DFT results

Crystal & Symmetry & Case & Functional & Result \\
\hline
hexagonal SiO2 & P6222 & +1.5% uniaxial strain along [1-100], other dimensions held & PBE & energy relative to the unstrained cell 1.832 meV/atom; uniaxial stress, positive in tension 2.934 GPa \\
tetragonal Y5Ni2Bi & I4/mcm & -1.2% biaxial strain in the (001) plane & PBEsol & energy relative to the unstrained cell 1.192 meV/atom; mean in-plane stress, positive in tension -0.648 GPa \\
orthorhombic ordered Cs1.5Rb1.5OBr & Fmmm & +3% biaxial strain in the (001) plane & SevenNet-l3i5 (machine-learned potential) & energy relative to the unstrained cell 6.452 meV/atom; mean in-plane stress, positive in tension 0.848 GPa \\
2H-SiC & P63mc & +2.4% biaxial strain in the (10-10) plane & MS2 & energy relative to the unstrained cell 19.71 meV/atom; mean in-plane stress, positive in tension 12.82 GPa \\